Computed values

According to r2SCAN+rVV10, tetragonal (P42/nmc) HfO2 co-doped with Al on 3.12% and Gd on 3.12% of the cation sites, with compensating vacancies on 1.56% of the O sites (stress-free, one quasi-random Hf30AlGdO63 cell) (remark: this method missed its lab check; the tetragonal cell is distorted, and is tetragonal only on average) has a total energy relative to the ferroelectric orthorhombic phase (Pca21) of 19.1 meV per formula unit.